* monoclinic HfO2 [P21/c], Ta on Hf's site next to interstitial N, charge 0, on the O site with 3 Hf at 2.04 to 2.14 Å: r2SCAN Bader partial charge q on one oxygen atom lying 1.0 Å from the defect center -0.82 e, Bader partial charge q on one oxygen atom lying 2.2 Å from the defect center -1.33 e, Bader partial charge q on one oxygen atom lying 2.3 Å from the defect center -1.25 e, Bader partial charge q on one hafnium atom lying 2.4 Å from the defect center 2.62 e, Bader partial charge q on one oxygen atom lying 2.6 Å from the defect center -1.27 e, Bader partial charge q on one oxygen atom lying 2.7 Å from the defect center -1.32 e